With LDA, we obtain for Lu-Nb co-doped m-HfO2 (P21/c), 12.5 cat% Lu and 12.5 cat% Nb (fully relaxed, single Hf24Lu4Nb4O64 SQS) (remark: not checked against measurements) an average ion-clamped dielectric constant ε∞ of 5.20.
Calculations on an O atom (bonded to H and C, and to Cu of the surface) of intact adsorbed BuOH on bare (111)-oriented copper surface (θ = 1.14 nm⁻²) with r2SCAN ΔSCF on r2SCAN+rVV10 geometries (remark: not checked against measurements) yield a core-level O 1s binding-energy shift (relative to O bonded to H and C in gaseous BuOH, after adding the adsorbate-free surface's work function) of -0.93 eV, an initial-state part of the O 1s shift (relative to O bonded to H and C in gaseous BuOH, after adding the adsorbate-free surface's work function) of 2.09 eV and a final-state (screening) part of the O 1s shift (relative to O bonded to H and C in gaseous BuOH, after adding the adsorbate-free surface's work function) of -3.02 eV.
With PBE0-D3(BJ)//ωB97X-D3(BJ), we obtain for the gas-phase dissociative ionization e⁻ + C5F12 → n-C3F7 + C2F5⁺ + 2 e⁻ (parent molecule: perfluoropentane) a thermodynamic energy threshold E_thr at 0 K of 12.64 eV.
Calculations on the step from cyclo[CCCH2CH2CHCHCH2CH2]* and O* (initial state) to cyclo[CCCH2CH2CHCHCH2CH]* and OH* (final state) on the Ru(0001) facet with harmonic transition-state theory on RPBE//rev-vdW-DF2 yield a log10 of the forward reaction rate per site in s⁻¹ at unit coverages and 200 °C of -2.3, a log10 of the forward reaction rate per site in s⁻¹ at unit coverages and 300 °C of 0.4, a log10 of the forward reaction rate per site in s⁻¹ at unit coverages and 400 °C of 2.3 and a log10(k_rev/s⁻¹) at 300 °C, per site at unit coverages of 4.3.
Calculations on gas-phase SO2Cl fragmenting into SO2 and atomic chlorine with CCSD(T)//ωB97X-D3(BJ) (remark: not checked against measurements) yield a bond dissociation energy at 0 K of 0.33 eV.
Calculations on a free-standing (011) film of 8 cation layers cut from polar orthorhombic (Pca21) ZrO2 (polar axis c, bare, faces named by its polarization as cut) with r2SCAN+rVV10 (remark: not checked against measurements; the film left that phase as it relaxed, and what it became depends on the search) yield a mean Bader charge of the cations in cation layer 7 from the face the polarization points toward of 2.64 e and a mean Bader charge of the cations in cation layer 8 from the face the polarization points toward of 2.62 e.
With optB88-vdW//rev-vdW-DF2, we obtain for the reaction Ti(CH3CH(CH3)O)4(NH2)* → Ti(CH3CH(CH3)O)4* + NH2* on N/Ti-terminated TiN(100) (remark: this method puts whole depositions too far uphill) a ΔrE for separately adsorbed species of 0.37 eV.
Calculations on the reaction AlH(CH3)2* + TiBr4* → AlH(CH3)2Br* + TiBr3* on the Al-terminated Al3Ti(110) surface with rev-vdW-DF2 (remark: this method puts whole depositions too far uphill; the program warned about an electronic state) yield a ΔrE for separately adsorbed species of 0.13 eV.
Calculations on a nickel monovacancy (V_Ni) in NiSi (nickel monosilicide) (Pnma) with r²SCAN yield a ΔV_rel, 96-site supercell of -4.0 Å³.
With rev-vdW-DF2, we obtain for the reaction MoF6* → MoF5* + F* on Si-terminated tetragonal MoSi2(112) (remark: the saddle is mainly another motion than the bond's breaking) a Mo-F bond length in the transition state (breaking bond) of 3.31 Å, a ν‡ (magnitude of the imaginary frequency, fixed slab) of 39 1/cm, a Bader charge on the adsorbate in the transition state (net) of -1.64 e and a ΔZPE‡ (forward) of -0.01 eV.
Calculations on the transition state of the gas-phase reaction MoOCl4 + Si(OH)(OSiH3)3 → Mo(OSi(OSiH3)3)(OH)Cl4 (singlet path; second reactant: a molecular model of a lone silanol; surface modeled: silica) with ωB97X-V yield an absolute value of the imaginary frequency of 1165 1/cm and a net charge of the first reactant fragment from Hirshfeld population analysis of 0.11 e.
Calculations on wurtzite AlN alloyed with Sr and Zr at 4.17% and 4.17% of the cation sites, respectively (fully relaxed, single Al44Sr2Zr2N48 SQS) with LDA (remark: the same calculation in r2SCAN+rVV10 missed its lab check) yield a kt² of 9.5 %.
Calculations on e + Mg(OH)2 → OH + Mg(OH)+ + 2e (dissociative ionization, gas phase) with CCSD(T)//ωB97X-D3(BJ) (remark: not checked against measurements) yield a thermodynamic energy threshold E_thr at 0 K of 12.13 eV.
Calculations on an O atom (bonded to 3 In and 1 Zn; 2.56 Å from the defect) at an O vacancy holding two H (charge 0; as two H on metals; the missing O was bonded to 1 In, 1 Ga and 1 Zn; nearest metals Zn at 1.9 Å, Ga at 1.9 Å, In at 2.3 Å, Zn at 3.4 Å and Zn at 3.5 Å) in amorphous phase of In-Ga-Zn-O with 5:1:6 cation stoichiometry with LAK on r2SCAN geometries (remark: such values missed their lab check; a learned potential made the glass) yield a ¹⁷O quadrupolar coupling constant C_Q of -2.43 MHz.
With r2SCAN+rVV10, we obtain for one Ne atom in non-crystalline SiO2 of normal mass density from a bond-switching simulation (diffusion bottleneck of a single cell, in an Si7O7 ring, centered 2.41 Å from the closest atom of the guest-free glass, closest contact d(Ne–O) = 2.49 Å) (remark: this method missed its lab check on average over such films; the glass is a bond-switching model) a gas permeation barrier, taken as the maximum insertion energy along the easiest path through the glass with respect to the free gas of 0.10 eV, a diffusion activation energy ED (maximum along the most favourable pathway through the glass, measured from the most stable site) of 0.27 eV and a zero-point contribution to the permeation barrier of 0.02 eV.
With LDA, we obtain for polar o-Hf0.5Zr0.5O2 co-doped with cation-site Nb (12.5%) and anion-site N (6.25%) (fully relaxed, single Hf14Zr14Nb4O60N4 SQS) (remark: not checked against measurements) an average ion-clamped dielectric constant ε∞ of 5.85.